Calculated properties

RPBE at r2SCAN's lattice predicts that a H interstitial (H_{i}) in gallium antimonide (GaSb) (charge +1, C3v symmetry) has a bond length H-Sb (at the defect, 64-site cell, one k-point) of 1.784 Å.